Computed values

With DFT (PBEsol), we obtain for a (100) slab of AgCuAl2Se4 (No. 121) (8.4 Å film) a surface energy of 0.97 J/m².

With MACE-MPA-0 (machine-learned potential), we obtain for a (10-11) slab of magnesium metagermanate ilmenite (16.4 Å film) a surface energy of 1.52 J/m².